DFT results

Task: estimate the DFT-HSE06 result for arsenic interstitial migration in HfO2 (polar orthorhombic, q = -1) (remark: this method missed its lab check).
Answer: activation energy for migration along [1 0 0] 0.61 eV

Task: estimate the r²SCAN+rVV10 with HSE06 band edges result for Se vacancy in LaBiOSe2 [P4/nmm] (site 2c at 0.25 0.25 0.81, in the growth that favours it most) (remark: further charges may be stable; By its imaginary polar vibration the perfect crystal would distort at 0 K, and these numbers are for the undistorted form).
Answer: formation energy (EF = Eg/2) 0.19 eV

Q: What does DFT-r2SCAN give for a (001) slab of LaPtGa [Pnma] (top layer La, then Pt)?
A: The half the trace of the surface stress tensor (tensile positive) is 2.4 N/m.

Q: What does DFT-HSE06 give for the magnesium–fluorine complex (Mg_{Ga}–F_{i}) in GaN (remark: Mg_Ga–F_i can rearrange into a lower defect; F_i can rearrange into a lower defect)?
A: The binding energy (energy released on pairing) for Fermi energy at the valence band edge is 1.10 eV, the binding energy (energy released on pairing) for Fermi energy at mid-gap is 0.03 eV, the binding energy (energy released on pairing) for Fermi energy at the conduction band edge is 0.03 eV and the binding energy (energy released on pairing) for neutral pair from neutral constituents is 1.89 eV.